Calculated properties

We ran DFT-r2SCAN on Magnéli phase V$_{5}$O$_{9}$(10$\bar{2}$) surface in P$\bar{1}$, no. 2 and found that its adsorption energy of CO by r2SCAN is -1.08 eV.
We ran DFT-r2SCAN on the (100) surface of TaMoO4 in I41md and found that its adsorption energy of CO by r2SCAN is -1.38 eV, its adsorption energy of H2O by r2SCAN is -1.32 eV and its adsorption energy of CO less that of H2O by r2SCAN is -0.06 eV.